Simulation summary

Compound  Symmetry  Theory  Mean Bader basin volume (Sr) [Å³]  Mean Bader basin volume (Pd) [Å³]  Mean Bader basin volume (In) [Å³]  Mean Bader basin volume (Si) [Å³]
In2PdSiSr  I4mm  DFT-r2SCAN  19.4  24.9  22.9  24.9